## trigonal Nb₃TiC₂Sn₂ [P3m1], arsenic substituting for tin (As_Sn) (next to 6 Nb and 6 Sn), 1-in-8 replacement
PBEsol results
D(E) averaged from about 0.4 eV below to about 0.4 eV above E_F: 0.506 states/eV per atom

## tetragonal LaZrGe [P4/nmm]
r2SCAN+D3(BJ)+SOC results
D(E) averaged from about 0.4 eV below to about 0.4 eV above E_F: 1.115 states/eV per atom

## trigonal Ga₂Al₄N₅P [P3m1], neutral nitrogen self-interstitial (Nᵢ), 36-atom host supercell
HSE06 results
D(E) averaged from about 0.4 eV below to about 0.4 eV above E_F: 0.054 states/eV per atom

## tetragonal ZrTaIr₂ [P4/mmm], neutral vacancy on the iridium sublattice (V_Ir), 32-atom host supercell
r2SCAN results
D(E) averaged from about 0.4 eV below to about 0.4 eV above E_F: 0.671 states/eV per atom

## cubic Nb₄₈Te₁₅Br [Pm3̄]
AM05 results
D(E) averaged from about 0.4 eV below to about 0.4 eV above E_F: 0.546 states/eV per atom

## hexagonal Hf₂MoN₃ [P6̄m2]
r2SCAN results
D(E) averaged from about 0.4 eV below to about 0.4 eV above E_F: 0.518 states/eV per atom

## tetragonal VNi₆Si [P4/mmm], platinum substituting for nickel (Pt_Ni) (next to 8 Ni and 4 Si), 4.17% Pt doping
HSE12s results
remark: doubtful: the average over energy may be far from the value at the Fermi level itself, and can even change the other way
D(E) averaged from about 0.4 eV below to about 0.4 eV above E_F: 0.450 states/eV per atom

## tetragonal TiTa₂NbC₄ [P4/mmm], neutral niobium-on-titanium antisite (Nb_Ti), 32-atom host supercell
r2SCAN-L results
D(E) averaged from about 0.4 eV below to about 0.4 eV above E_F: 0.331 states/eV per atom

## rhombohedral La₃Pd₄ [R3̄]
mBEEF results
D(E) averaged from about 0.4 eV below to about 0.4 eV above E_F: 0.579 states/eV per atom

## hexagonal Fe₆BGe₂ [P6̄2m]
HSE06 results
D(E) averaged from about 0.4 eV below to about 0.4 eV above E_F: 0.303 states/eV per atom
spin polarization P close to the Fermi level: -35.11 %
maximum atom-resolved spin moment: 2.736 Bohr magnetons

## Fe5Co7 [P3m1], Ir substituting for Co (site 7 of 7), 14.3% Ir
r2SCAN results
D(E) averaged from about 0.4 eV below to about 0.4 eV above E_F: 0.998 states/eV per atom
spin polarization P close to the Fermi level: -58.13 %

## Ti2Zn3Al3 [Pmmm], neutral Al vacancy (site 2 of 3), 32-atom cell
r2SCAN results
remark: doubtful: the average over energy may be far from the value at the Fermi level itself, and can even change the other way
D(E) averaged from about 0.4 eV below to about 0.4 eV above E_F: 0.418 states/eV per atom

## Pd6Pt2Zn3Cd [I4mm]
r2SCAN+SOC results
D(E) averaged from about 0.4 eV below to about 0.4 eV above E_F: 0.567 states/eV per atom

## monoclinic FePt₅ [C2/m]
PBEsol results
D(E) averaged from about 0.4 eV below to about 0.4 eV above E_F: 1.031 states/eV per atom
spin polarization P close to the Fermi level: -13.62 %
maximum atom-resolved spin moment: 3.131 Bohr magnetons

## rhombohedral In₃Ga₃Se₈ [R3̄m], neutral gallium-on-selenium antisite (Ga_Se) (next to 1 Ga and 3 In), 28-atom host supercell
MS-B86bl results
D(E) averaged from about 0.4 eV below to about 0.4 eV above E_F: 0.238 states/eV per atom

## trigonal Ca₃Pt₂In₃ [P31m], palladium substituting for platinum (Pd_Pt), 1-in-6 replacement
mBEEF results
D(E) averaged from about 0.4 eV below to about 0.4 eV above E_F: 0.518 states/eV per atom

## tetragonal Cu₂SiTe₄ [I4̄2m], neutral vacancy on the silicon sublattice (V_Si), 35-atom host supercell
PBEsol results
D(E) averaged from about 0.4 eV below to about 0.4 eV above E_F: 0.603 states/eV per atom

## PtSi2 [Pnnm]
HISS results
remark: doubtful: the k-mesh, or the interpolation on it, may be too coarse
D(E) averaged from about 0.4 eV below to about 0.4 eV above E_F: 0.219 states/eV per atom

## rhombohedral PtCu₃Al [R3m]
HSE06 results
D(E) averaged from about 0.4 eV below to about 0.4 eV above E_F: 0.317 states/eV per atom

## orthorhombic LaPd₂SbP [Cmme]
MS1 results
D(E) averaged from about 0.4 eV below to about 0.4 eV above E_F: 0.358 states/eV per atom

## tetragonal W₄Ni₁₁Pt [I4̄2m]
WC results
D(E) averaged from about 0.4 eV below to about 0.4 eV above E_F: 0.404 states/eV per atom

## tetragonal BaFe₂Se₄ [I4/m]
LAK results
remark: not the ground state; doubtful
D(E) averaged from about 0.4 eV below to about 0.4 eV above E_F: 0.866 states/eV per atom

## MoIr3 [P63/mmc], Au substituting for Ir, 1 in 18
HISS results
D(E) averaged from about 0.4 eV below to about 0.4 eV above E_F: 0.465 states/eV per atom

## LaRh2CoGa4 [R-3m], neutral Rh vacancy, 32-atom cell
r2SCAN+SOC results
D(E) averaged from about 0.4 eV below to about 0.4 eV above E_F: 0.468 states/eV per atom